DFT results

Calculations on InGaAl2N4 (Ama2) with LDA (remark: doubtful: it includes the strain energy of another functional's geometry) yield a relative energy E_rel (reference: I-4 ordering) of 1.899 meV per atom.
With PET-OMat-S (machine-learned potential), we obtain for ZnGa2Se4 (Ama2) a relative energy E_rel (reference: I-4 ordering) of 15.84 meV per atom.